Simulation summary

Calculations on Zr6NiGa2 (space group P-62m) with r²SCAN yield a K0 of 113 GPa.

Calculations on orthorhombic As2O5(100) on cubic InP(100) with r2SCAN+rVV10 yield a minimum distance across the interface d_min of 1.50 Å.

Calculations on orthorhombic Ni2Ge(001) on cubic CaF2(111) with r2SCAN+rVV10 yield a minimum distance across the interface d_min of 2.11 Å and a potential step due to the interface dipole of 1.02 eV.

With r2SCAN with HSE06 band edges, we obtain for the TiN–CdTe(110) interface (remark: this method failed a lab check: a barrier's change between two contacts on one III–V crystal; this method failed a lab check: a barrier's change between two nitrides or other such compounds on Si or Ge) a Schottky barrier to the conduction band of 0.333 eV and a Schottky barrier to the valence band of 0.910 eV.

With r2SCAN+rVV10, we obtain for orthorhombic W2C(010) on orthorhombic VB(111) a work per unit area to separate the interface into two free surfaces of 5.23 J m⁻², a minimum distance across the interface d_min of 1.69 Å and a contact potential difference Φ(W2C) − Φ(VB) of 0.0868 eV.

Calculations on monoclinic CoGe(001) on tetragonal InGaSb2(112) [zincblende (110)] with r2SCAN+rVV10 (remark: this method failed a lab check: work of separation) yield a work per unit area to separate the interface into two free surfaces of 2.11 J m⁻².

Calculations on Si0.9375Sn0.0625/Si0.5625Ge0.4375 on Si0.75Ge0.25(001) with HSE06 with spin–orbit coupling yield a CBM of Si0.5625Ge0.4375 relative to Si0.9375Sn0.0625 of 0.171 eV, a VBM of Si0.9375Sn0.0625 relative to Si0.5625Ge0.4375 of -0.203 eV, a computed band gap of Si0.9375Sn0.0625 of 0.967 eV and a computed band gap of Si0.5625Ge0.4375 of 0.936 eV.

Calculations on a WTeSe/InSe van der Waals heterostructure with r2SCAN+rVV10 yield an interlayer binding energy of 14.4 meV/Å², a vertical distance between the layers of 3.53 Å and an interface dipole barrier of -0.0386 eV.